First-principles data

## monoclinic Na2PdO3 (C2/m, #12)
GGA-PBEsol results
remark: doubtful
hole mass (harmonic mean over directions): 2.034 m_e

## orthorhombic Hg2Mg2STe2Se (Amm2, #38)
GGA-PBEsol results
hole mass (harmonic mean over directions): 0.155 m_e
shear modulus (Hill average): 13.42 GPa
Young's modulus (Hill average): 36.56 GPa
Poisson's ratio (Hill average): 0.362
longitudinal speed of sound in a polycrystal: 3.290 km/s

## tetragonal Cu2GaAlTe4 (I-4, #82)
GGA-PBEsol results
hole mass (harmonic mean over directions): 0.190 m_e
shear modulus (Hill average): 26.19 GPa
Young's modulus (Hill average): 68.15 GPa
elastic constant C11: 79.76 GPa
elastic constant C12: 45.77 GPa

## tetragonal Cu2GaBS4 (I-4, #82)
mTASK results
hole mass (harmonic mean over directions): 1.125 m_e

## tetragonal MgCd4Se5 (I-4m2, #119)
MGGAC results
hole mass (harmonic mean over directions): 0.454 m_e

## monoclinic CaBi2S2O2 (Cm, #8)
r2SCAN+D4 results
hole mass (harmonic mean over directions): 1.218 m_e

## rhombohedral HgGa4As4S (R3m, #160)
GGA-PBEsol results
remark: doubtful: the gap is so narrow that the bands may be inverted
hole mass (harmonic mean over directions): 0.052 m_e

## cubic CaSrSi (F-43m, #216)
GGA-PBEsol results
hole mass (harmonic mean over directions): 0.503 m_e
shear modulus (Hill average): 20.07 GPa
Young's modulus (Hill average): 50.46 GPa
elastic constant C11: 75.61 GPa
elastic constant C12: 14.09 GPa

## tetragonal Sc7InN8 (I4/mmm, #139)
r²SCAN results
remark: doubtful
hole mass (harmonic mean over directions): 0.368 m_e

## orthorhombic InGa4As4P (Imm2, #44)
r²SCAN results
hole mass (harmonic mean over directions): 0.135 m_e

## Cs2LiAlH6 (P-3m1)
r²SCAN results
remark: doubtful
hole mass (harmonic mean over directions): 1.187 m_e

## rhombohedral CuScAl4O8 (R3m, #160)
HSEsol results
remark: doubtful
hole mass (harmonic mean over directions): 5.081 m_e

## tetragonal BaCaMo2O8 (I-4, #82)
r²SCAN results
remark: doubtful
hole mass (harmonic mean over directions): 2.553 m_e

## rhombohedral Mg2Zn3S2Se3 (R3m, #160)
GGA-PBEsol results
hole mass (harmonic mean over directions): 0.372 m_e

## tetragonal CuYTe2 (I-42d, #122)
SCAN+rVV10 results
hole mass (harmonic mean over directions): 1.874 m_e

## triclinic Cd2Zn4Se4STe (P1, #1)
LDA results
hole mass (harmonic mean over directions): 0.211 m_e

## monoclinic AlInSi2S6 (Cm, #8)
rVV10 results
hole mass (harmonic mean over directions): 1.075 m_e
shear modulus (Hill average): 20.83 GPa
Young's modulus (Hill average): 51.92 GPa
highest zone-centre vibration of the computed cell: 555.7 cm⁻¹
Poisson's ratio (Hill average): 0.246

## rhombohedral RbBiIn2I6 (R3, #146)
TASK results
hole mass (harmonic mean over directions): 0.601 m_e

## Cu2CdGeS2Te2 (Fmm2)
HSE results
hole mass (harmonic mean over directions): 0.297 m_e

## orthorhombic TiSi3C4 (Amm2, #38)
mBEEF results
remark: doubtful
hole mass (harmonic mean over directions): 1.400 m_e

## monoclinic Rb2Ag2ThS4 (C2/m, #12)
GGA-PBEsol results
remark: doubtful
hole mass (harmonic mean over directions): 0.846 m_e

## rhombohedral CsRhSe2 (R3m, #160)
GGA-PBEsol results
hole mass (harmonic mean over directions): 1.075 m_e
shear modulus (Hill average): 30.07 GPa
Young's modulus (Hill average): 77.03 GPa
elastic constant C11: 110.4 GPa
elastic constant C12: 43.41 GPa

## monoclinic Na2YBiTe3Se (Pm, #6)
mTASK results
hole mass (harmonic mean over directions): 0.735 m_e

## rhombohedral Sc2CF2 (R-3m, #166)
r2SCAN+D3(BJ) results
remark: doubtful
hole mass (harmonic mean over directions): 1.078 m_e